Simulation summary

Formula & Symmetry & Functional & Interband ε2 (3 eV) & Interband ε2 (5 eV) \\
\hline
Ir$_{3}$CaSi$_{7}$ & R-3c, No. 167 & r2SCAN & 18 & 17 \\
InPd$_{5}$As & P4/mmm, No. 123 & r2SCAN & 10 & 5.3 \\
Cu$_{2}$MgGe & Cmcm, No. 63 & r2SCAN & 11 & 6.2 \\
AuNi$_{4}$Er & F-43m, No. 216 & r2SCAN & 7.9 & 6.3 \\